Crystal & Space group & System & Theory & Result \\
\hline
Co2Fe2Ru2O9 & P-3c1 & - & PBE+U & theoretical lowest unoccupied minus highest occupied band energy on the Brillouin-zone sampling grid (can exceed the band gap, 0 if smaller than 0.1 eV) 0.00 eV \\
TiTaNb2Co4 & Amm2 & - & PBEsol & average volume per atom 13.4 Å³ per atom \\
ordered Hf0.5Ti0.5GeO4 & C2/m & (010)-plane biaxial strain: +2% & GW (G0W0@PBE) & theoretical VBM–CBM gap 3.09 eV \\
Hf3Ta2Se8Te2 & P3m1 & under an applied pressure of 0.5 GPa & r²SCAN+D3(BJ) & average DOS within approximately ±0.4 eV of the Fermi level 0.344 states/eV per atom \\
CSi9 & Cm & -3.6% strain along [001], no Poisson relaxation & SevenNet-0 (machine-learned potential) & E(ε) − E(0) 11.67 meV/atom; applied uniaxial stress (σ > 0 for tension) -5.800 GPa \\
CdZn5O6 & P31m & - & PBE & crystallographic density D_x 5.660 g cm⁻³; mean nearest-neighbour (NN) spacing 2.016 angstrom; lattice parameter along the a axis 5.802 angstrom; lattice parameter c 5.388 angstrom; Cd-site bond length averaged over the 4 nearest neighbours 2.222 angstrom \\
PbCdF4 & P4/mmm & - & PBE & theoretical VBM–CBM gap 2.93 eV \\
ordered NaCl0.8Br0.2 & R-3m & -2.25% biaxial strain parallel to (0001), zero out-of-plane strain & PBEsol & minimum optical phonon frequency ω_min at the Γ point (imaginary modes negative) 54.00 cm^-1; relative permittivity ε_r (electronic contribution, averaged over directions) 2.696; mean long-wavelength refractive index 1.642; birefringence (n_e − n_o) -0.005 \\